Calculated properties

Ca2Pt2In3Ge (Cm); r2SCAN meta-GGA; states at the Fermi level per eV per atom of its element (Ca 3d): 0.28; states at the Fermi level per eV per atom of its element (Pt 5d): 0.18; states at the Fermi level per eV per atom of its element (In 5s): 0.052; states at the Fermi level per eV per atom of its element (In 5p): 0.34; states at the Fermi level per eV per atom of its element (Ge 4s): 0.051; states at the Fermi level per eV per atom of its element (Ge 4p): 0.29
CuMnP (Pnma); r2SCAN meta-GGA; states at the Fermi level per eV per atom of its element (Mn 3d): 0.025; states at the Fermi level per eV per atom of its element (Cu 3d): 0.005; states at the Fermi level per eV per atom of its element (P 3p): 0.013
PtMg₂Sr (Cmcm); r2SCAN meta-GGA; states at the Fermi level per eV per atom of its element (Sr 4d): 0.78; states at the Fermi level per eV per atom of its element (Pt 5d): 0.16
PtSc₂Si (P2₁/m); r2SCAN meta-GGA; states at the Fermi level per eV per atom of its element (Sc 3d): 0.19; states at the Fermi level per eV per atom of its element (Pt 5d): 0.058; states at the Fermi level per eV per atom of its element (Si 3p): 0.18
Zn₄NbTa (F-43m); r2SCAN meta-GGA; states at the Fermi level per eV per atom of its element (Ta 5d): 0.68; states at the Fermi level per eV per atom of its element (Nb 4d): 0.88; states at the Fermi level per eV per atom of its element (Zn 3d): 0.015
Fe₄WSc (F-43m); r2SCAN meta-GGA; states at the Fermi level per eV per atom of its element (Sc 3d): 0.46; states at the Fermi level per eV per atom of its element (W 5d): 1.52; states at the Fermi level per eV per atom of its element (Fe 3d): 0.54
PdLaGe (I4₁md); r2SCAN meta-GGA; states at the Fermi level per eV per atom of its element (La 5d): 0.55; states at the Fermi level per eV per atom of its element (La 4f): 0.086; states at the Fermi level per eV per atom of its element (Pd 4d): 0.25; states at the Fermi level per eV per atom of its element (Ge 4s): 0.012; states at the Fermi level per eV per atom of its element (Ge 4p): 0.65
GaIr (C2/m); r2SCAN meta-GGA; states at the Fermi level per eV per atom of its element (Ir 5d): 0.30; states at the Fermi level per eV per atom of its element (Ga 4s): 0.020; states at the Fermi level per eV per atom of its element (Ga 4p): 0.091
Y2Pd6Sn (P-3m1); r2SCAN meta-GGA; states at the Fermi level per eV per atom of its element (Y 4d): 0.37; states at the Fermi level per eV per atom of its element (Pd 4d): 0.21; states at the Fermi level per eV per atom of its element (Sn 5s): 0.070; states at the Fermi level per eV per atom of its element (Sn 5p): 0.69
CoMn₂Si (I4/mmm); r2SCAN meta-GGA; states at the Fermi level per eV per atom of its element (Mn 3d): 0.44; states at the Fermi level per eV per atom of its element (Co 3d): 0.12; states at the Fermi level per eV per atom of its element (Si 3p): 0.12
GaAuCu₂Se₄ (I-42m); r2SCAN meta-GGA; states at the Fermi level per eV per atom of its element (Cu 3d): 0.65; states at the Fermi level per eV per atom of its element (Au 5d): 0.65; states at the Fermi level per eV per atom of its element (Ga 4s): 0.016; states at the Fermi level per eV per atom of its element (Ga 4p): 0.073; states at the Fermi level per eV per atom of its element (Se 4p): 0.86
RhNi₃La₂As₄ (P-4m2); r2SCAN meta-GGA; states at the Fermi level per eV per atom of its element (La 5d): 0.26; states at the Fermi level per eV per atom of its element (La 4f): 0.063; states at the Fermi level per eV per atom of its element (Ni 3d): 0.52; states at the Fermi level per eV per atom of its element (Rh 4d): 0.73; states at the Fermi level per eV per atom of its element (As 4s): 0.017; states at the Fermi level per eV per atom of its element (As 4p): 0.20